optB88-vdW//rev-vdW-DF2 run on SiH3N(CH3)2 adsorbate on the NiSi(111) slab with mixed Ni–Si termination and a pre-existing adlayer of 3.5 N(CH3)2 units per nm², 1.16 nm² of surface per periodic cell (remark: a rough estimate, and no saddle; the path's top lies elsewhere) finished: energy required to push the molecule through the adsorbed layer, relative to the gas = 0.51 eV